## tetragonal AuNbTi (P4/nmm)
HSE06 results
electronic DOS in a window of about ±0.2 eV centered on the Fermi energy: 0.655 states/eV per atom

## trigonal Li3FrS2 (P-3m1)
PBEsol results
ΔHf: -0.98 eV atom⁻¹

## tetragonal SnSrN2 (I-42d)
r2SCAN results
ΔHf: -0.49 eV atom⁻¹

## SrMgAg (P4/nmm)
r2SCAN results
out-of-plane (c-axis) ρλ product: 25.85 10⁻¹⁶ Ω m²